r²SCAN gives MgFe2Ga2N5 [C2] a mass per unit volume of 5.02 g/cm³, a decomposition energy ΔE_d (compound minus competing phases) of 114 meV per atom and an energy of cohesion of 4.42 eV per atom.
r²SCAN+rVV10 gives monoclinic Nb₃RbO₂N₄ [No. 12] a mass per unit volume of 4.93 g/cm³, a decomposition energy ΔE_d (compound minus competing phases) of 35 meV per atom and an energy of cohesion of 6.24 eV per atom.
r²SCAN+rVV10 gives monoclinic CrCaF₅ [No. 15] a mass per unit volume of 3.18 g/cm³, a decomposition energy ΔE_d (compound minus competing phases) of 20 meV per atom and an energy of cohesion of 5.09 eV per atom.
r²SCAN+rVV10 gives rhombohedral Y₂CI₂ [No. 166] a mass per unit volume of 5.47 g/cm³, a decomposition energy ΔE_d (compound minus competing phases) of -12 meV per atom and an energy of cohesion of 5.07 eV per atom.